Relaxed structures from a DFT study of a free-standing 1.26 nm thick (100) film of Cu3Al (Pmmn); with the a axis shorter than b, 6 atomic layers

They can include metastable forms, forms that only their symmetry keeps from distorting, and reference structures, such as a clean host or a free molecule. Many lattices were held, and may come from another functional.

A film (6 Al and 18 Cu atoms), relaxed in PBEsol:
24
Lattice="4.4724 0 0 0 5.1371 0 0 0 25.5" pbc="T T F"
Al 1.506 2.569 7.443
Cu 1.49 0 7.537
Cu 3.729 1.283 7.533
Cu 3.729 3.854 7.533
Al 2.986 0 9.605
Cu 0.747 1.299 9.61
Cu 2.984 2.569 9.633
Cu 0.747 3.838 9.61
Cu 1.48 0 11.703
Cu 3.736 1.279 11.702
Al 1.496 2.569 11.716
Cu 3.736 3.858 11.702
Al 2.977 0 13.784
Cu 0.736 1.29 13.798
Cu 2.992 2.569 13.797
Cu 0.736 3.848 13.798
Cu 1.489 0 15.867
Cu 3.726 1.27 15.89
Al 1.487 2.569 15.895
Cu 3.726 3.868 15.89
Cu 0.743 1.286 17.967
Cu 2.983 2.569 17.963
Cu 0.743 3.852 17.967
Al 2.966 0 18.057

A film (6 Al and 18 Cu atoms), relaxed in r2SCAN:
24
Lattice="4.4724 0 0 0 5.1371 0 0 0 25.5" pbc="T T F"
Al 1.512 2.569 7.429
Cu 1.502 0 7.515
Cu 3.736 1.285 7.516
Cu 3.736 3.852 7.516
Al 2.984 0 9.595
Cu 0.741 1.296 9.598
Cu 2.975 2.569 9.626
Cu 0.741 3.841 9.598
Cu 1.492 0 11.695
Cu 3.743 1.28 11.698
Al 1.502 2.569 11.712
Cu 3.743 3.857 11.698
Al 2.971 0 13.788
Cu 0.729 1.289 13.802
Cu 2.98 2.569 13.805
Cu 0.729 3.849 13.802
Cu 1.497 0 15.874
Cu 3.732 1.273 15.902
Al 1.489 2.569 15.905
Cu 3.732 3.864 15.902
Cu 0.737 1.284 17.984
Cu 2.971 2.569 17.985
Cu 0.737 3.854 17.984
Al 2.96 0 18.071
